- hexagonal GaN, lithium–lithium defect pair (Li_Ga–Li_i), charge -1, Cs symmetry: RPBE at r2SCAN's lattice (remark: further local modes may be missing) 2nd shortest Li–N bond length at the defect 1.900 Å, minimum Li-N bond distance at the defect site 1.841 Å